DFT results

compound  system  method  remark  result
the reaction cyclo[C(O)CCHCHCHCHCHCH]* → cyclo[C(O)CCCHCHCHCHCH]* + H* on Cu(111)  -  optB88-vdW//rev-vdW-DF2  the same calculation in rev-vdW-DF2 missed its lab check  activation barrier from the adsorbed reactant 1.50 eV
gaseous AlMe3(CO)⁻  doublet, anion of: carbonyltrimethylaluminium  ωB97X-D3(BJ)  -  Hirshfeld charge on the Al atom 0.40 e; Hirshfeld charge on each methyl ligand -0.32 e; Hirshfeld charge on the carbonyl ligand -0.44 e; Hirshfeld spin population on the Al atom 0.12; Hirshfeld spin population on each methyl ligand 0.01; Hirshfeld spin population on the carbonyl ligand 0.84
otherwise H-passivated Si(001)-2×1 surface  reaction Si3H8(g) → SiH(SiH3)2* + H* (dissociative adsorption) at neighbouring atoms of two dimers in one row (bare Si and bare Si), cell cross-section 2.36 nm² parallel to the surface  transition-state theory on HSE06-D3(BJ)//r²SCAN+rVV10  r2SCAN+rVV10 missed its lab check on barriers; the saddle may be that of another motion  log10 of the rate of crossing the barrier in s⁻¹ (from the gas at 1 Torr, per free site, 600 °C) 4.1; log10 of the rate of crossing the barrier in s⁻¹ (from the gas at 1 Torr, per free site, 800 °C) 3.6; log10 of the rate of crossing the barrier in s⁻¹ (from the gas at 1 Torr, per free site, 1000 °C) 3.2; log10 of the rate constant of crossing the barrier in s⁻¹ (from the adsorbed state, 400 °C) 11.9; log10 of the rate constant of crossing the barrier in s⁻¹ (from the adsorbed state, 600 °C) 12.0; log10 of the rate constant of crossing the barrier in s⁻¹ (from the adsorbed state, 800 °C) 12.1
gallium mononitride  hydrogen-fluorine pair (H_i–F_i), charge 0, Cs symmetry, local vibrational mode: the highest of 8, mainly a stretch of N-H  HSE06 at r²SCAN's lattice  -  harmonic wavenumber 3636 cm-1
TiI4 adsorbed on clean Ge(100)-(2×2), primitive cell, buckled dimers  molecular adsorption, coverage 0.78 nm⁻²  HSE06-D3//r²SCAN+rVV10  the same calculation in r2SCAN+rVV10 missed its lab check; the gap nearly closes, so it's sensitive to the cell and method  adsorption energy (negative if bound) -2.50 eV
dissociation of adsorbed Al(N(CH3)2)2 into adsorbed Al(N(CH3)2) and N(CH3)2 on Al/Rh-terminated RhAl(110)  -  harmonic transition-state theory on RPBE//rev-vdW-DF2  -  log10 of the forward rate constant in s⁻¹ (200 °C) 7.7; log10 of the forward rate constant in s⁻¹ (300 °C) 8.8; log10 of the forward rate constant in s⁻¹ (400 °C) 9.6; log10 of the backward rate constant in s⁻¹ (300 °C, per site at unit coverages) 9.2
SbCl2⁻ + CF3 channel of dissociative attachment to Sb(CF3)Cl2 in the gas phase  -  PBE0-D3(BJ)//ωB97X-D3(BJ)  not checked against measurements; a ground state's spin is unsure  thermochemical threshold energy at 0 K 0.35 eV
clean Pt(111)  surface Pt atom (bonded to 9 Pt, and to Mo of the adsorbate; 0.1 Å above the adsorbate-free surface's top heavy atom) beside the adsorbed product of the step MoO2Cl2 → MoO2Cl* + Cl*, surface coverage 0.94 nm⁻²  r²SCAN ΔSCF on r²SCAN+rVV10 geometries  its lab check passed, but had no case like this; the program warned about the relaxation's electronic state; the product may have lower forms  core-level Pt 4f7/2 binding energy (from the Fermi level, calibrated to one measured line) 71.58 eV; core-level Pt 4f7/2 binding-energy shift (relative to the substrate's own line) 0.52 eV; initial-state part of the Pt 4f7/2 shift (relative to the substrate's own line) 0.16 eV; final-state (screening) part of the Pt 4f7/2 shift (relative to the substrate's own line) 0.36 eV
organosilicate glass (SiCOH) with two methyl groups to three Si (modelled as Si27C18O45H54)  reaction Si-CH3 + HF → Si-F + CH4 of one molecule with one Si-CH3 bond, at one 1.84 Å bond picked for a low product, with the attacked Si bonded to 3 O and 1 C, and the leaving C to 3 H and 1 Si at angles of 107°, 112° and 113° to the bond  r²SCAN+rVV10  this method missed its lab check on reaction energies; the glass is a bond-switching model  reaction energy (from the free gas and the empty glass, with the by-product removed to the gas, negative if favourable) -1.73 eV
gaseous RhOF2  name: difluorooxorhodium  B2GP-PLYP-D3(BJ)//ωB97X-D3(BJ)  -  electronic energy of the quartet relative to the doublet 1.01 eV
gaseous Rh(hfac)⁻  doublet, anion of: (hexafluoroacetylacetonato)rhodium  B2GP-PLYP-D3(BJ)//ωB97X-D3(BJ)  -  electronic energy of the quartet relative to the doublet 0.29 eV
interstitial hydrogen near the SiO2-on-Si0.75Ge0.25(110) interface, Si0.75Ge0.25 strained to Si  0.1 Å into the Si0.75Ge0.25 from interface 2, bonded to 1 O at charge +1, bonded to 1 Si at charge -1  HISS  one site in one model; its depth differs with its charge; the same calculation in HSE06 missed its lab check  transition level above valence band of Si0.75Ge0.25 (+1/-1) 0.78 eV
the reactant complex of the gas-phase ligand exchange Ir(CH2CHCH2)(CO)3 + AlCl3 → IrCl(CO)3 + Al(CH2CHCH2)Cl2  singlet  PW6B95-D3(BJ)//ωB97X-D3(BJ)  not checked against measurements  enthalpy at 298 K relative to the separated reactants -106.1 kJ/mol
monoclinic hafnium dioxide  vacancy-tin pair (VO–SnHf), O site, CN = 3 (Hf), d_avg = 2.08 Å, M = 1 μB (q = -1), 0 μB (q = -2)  r2SCAN meta-GGA  such barriers missed their lab check, and real ones can be far lower  classical capture barrier from the configuration-coordinate curves (electron capture at charge -1) 0.07 eV; Marcus capture barrier (electron capture at charge -1) 0.07 eV
Pd in place of one Mo atom 1.1 Å below the Si-terminated tetragonal MoSi2(112) surface  -  rev-vdW-DF2  this method missed its lab check on pure metals; metastable, as a structure with a displaced host atom lies lower  substitution energy (Pd taken from solid Pd, Mo returned to solid Mo) 0.72 eV; segregation energy (from the like site 5.0 Å deep, negative if this site is favored) -0.91 eV
conversion of aqueous [Zn(H2O)6]²⁺ to [Zn(C6H5O)(H2O)5]⁺ by uptake of C6H5O⁻ and loss of H2O  ligand, in any protonation state: phenolate  ωB97M-V/SMD//B3LYP-D4 with 12 explicit outer waters  this method missed its lab check; the method's mean absolute error on like measurements is 1.8 log units  log10 of the binding constant at 25 °C 3.5; standard Gibbs energy of reaction at 25 °C -20.2 kJ/mol